Calculated properties

orthorhombic LiZn2CoMn2O8 [C2221, No. 20] was studied in r2SCAN+U, where its shear modulus G equals 75 GPa and its elastic modulus equals 198 GPa.
triclinic NiSO3·5H2O [P1, No. 1] was studied in r2SCAN+rVV10, where its shear modulus G equals 16 GPa and its elastic modulus equals 41 GPa.
Within r2SCAN+rVV10, triclinic Ba3Pb2Sn2Ge2 [P-1, No. 2] is found to have a shear modulus G of 23 GPa and an elastic modulus of 58 GPa.
rhombohedral CuFeO2 (copper(I) ferrite) [R3c, No. 161] was studied in r2SCAN+U, where its shear modulus G equals 14 GPa and its elastic modulus equals 39 GPa.